Simulation summary

[a mean-field microkinetic model on r²SCAN+rVV10//rev-vdW-DF2 (worse than guessing on published processes)] thermally driven atomic layer deposition of CoSi2 on (110)-oriented, Co/Si-terminated CoSi2 via successive Co(acac)3, Si2Cl6 and H2 doses, doses: 10 Pa for 2 s then 100 Pa for 10 s then 100 Pa for 10 s, with 5 s purges, acac: acetylacetonate (remark: this model missed its lab check; the model has no sink for the precursor's carbon, so any that stays limits growth; some by-products' volatility is assumed; saturation is unsure, as dense layers rebuild the surface; no growth of CoSi2, with solid SiO2 favoured; that may be false, as this functional puts deposition too far uphill; not yet steady): net growth per cycle of cobalt at a deposition temperature of 300 °C = 0.0062 atoms/nm², net growth per cycle of silicon at a deposition temperature of 300 °C = 0.012 atoms/nm²